DFT results

Compound & Space group & Case & Theory & Tensile surface stress averaged over directions [N/m] \\
\hline
Zr5Sn3P (0001) surface & P63/mcm & top layer half a plane of Zr2P, then Zr3Sn3 & r2SCAN meta-GGA & 1.2 \\